Calculated properties

H-terminated Si(100)-(2×1) (one H per dimer atom), surface Si atom (bonded to 3 Si, and to Cu of the adsorbate; 0.1 Å below the adsorbate-free surface's top heavy atom) beside the adsorbed product of the step Si-H* + Cu(dmap)2 → Si-Cu(dmap)* + Hdmap (dmap = 1-dimethylamino-2-propoxo), 0.85 nm⁻² coverage
functional: HSE06 ΔSCF on r2SCAN+rVV10 geometries
remark: its lab check passed, but had no case like this; the product may have lower forms
core-level Si 2p3/2 binding energy (from the vacuum level of the adsorbate-free surface, calibrated to one measured line): 103.74 eV
core-level Si 2p3/2 binding-energy shift (relative to the substrate's own line): -0.17 eV

bare Ge(100), with buckled dimers (p(2×2)), Si atom (bonded to 3 H and N) of intact adsorbed SiH3(NiPr2), coverage 0.78 per nm²
functional: HSE06 ΔSCF on r2SCAN+rVV10 geometries
remark: its lab check passed, but had no case like this
core-level Si 2p3/2 binding energy (from the vacuum level of the adsorbate-free surface, calibrated to one measured line): 106.09 eV

clean β-Si3N4(0001) surface, Si atom (in C2H7Si; bonded to H and 2 C, and to N of the surface) of reacted SiHMe3 (split into C2H7Si (on N and Si) and CH3 (on Si)), 0.67 nm⁻² coverage
functional: r2SCAN ΔSCF on r2SCAN+rVV10 geometries
remark: its lab check passed, but had no case like this; the surface is metastable, as it has a lower form; other products may be lower
core-level Si 2p3/2 binding energy (from the vacuum level of the adsorbate-free surface, calibrated to one measured line): 107.28 eV
core-level Si 2p3/2 binding-energy shift (relative to the substrate's own line): 0.47 eV
initial-state part of the Si 2p3/2 shift (relative to the substrate's own line): 0.42 eV
final-state (screening) part of the Si 2p3/2 shift (relative to the substrate's own line): 0.05 eV